Calculated properties

## TaC, (110) film, about 10 Å thick, with Nb for the outermost Ta
DFT (PBE) results
mean nearest-neighbour distance: 2.168 Å
thickness between the outermost atoms: 7.928 Å
distance from a substituted site to the nearest host atom in the film: 2.105 Å